Calculated properties

formula & symmetry & functional & net moment [μB per atom] \\
\hline
AlMn₅W₂B₂ & P4/mbm & r2SCAN meta-GGA & 0.72 \\
Li₂MnSiO₇C & P2₁/m & r2SCAN+U & 0.00 \\
EuNa₃F₇ & Cm & r2SCAN meta-GGA & 0.45 \\
Ir₅Ni & Cm & r2SCAN meta-GGA & 0.00 \\
La2AlCrS6 & P21/c & r2SCAN meta-GGA & 0.30 \\
Cr3Rh4Ga & I4/mmm & r2SCAN meta-GGA & 0.00 \\
C₂₀H₃₄N₆NiO₄ & P1̄ & r2SCAN+rVV10 & 0.03 \\
IrRb₃O₂ & Pnnm & r2SCAN+rVV10 & 0.00 \\
GdLaPI₂ & P3m1 & r2SCAN+rVV10 & 0.00 \\
GdI₄ & C2/m & r2SCAN+rVV10 & 0.00 \\
GaMn₃V₂ & Cmmm & r2SCAN meta-GGA & 0.70 \\
SnMnLi₂Cl₈ & P2/m & r2SCAN+U+rVV10 & 0.00 \\